DFT results

| Compound | Space group | Case | Theory | Remark | Result |
|---|---|---|---|---|---|
| WNbTe4 | #187 | - | GGA-PBE | doubtful: the average over energy may be far from the value at the Fermi level itself, and can even change the other way | near-Fermi-level density of states (DOS, window half-width ≈ 0.4 eV) 0.463 states/eV per atom |
| lautite (CuAsS) | - | (010) face, 3.8 Å film | GGA-PBE | - | near-Fermi-level density of states (DOS, window half-width ≈ 0.2 eV) 0.177 states/eV per atom |
| fcc Ni | - | substitutional Zn dopant, 1 in 27 | GGA-PBEsol | - | energy of substitution -0.5 eV |
| ZrTiN$_2$ | #123 | - | GGA-PBEsol | - | near-Fermi-level density of states (DOS, window half-width ≈ 0.4 eV) 0.402 states/eV per atom |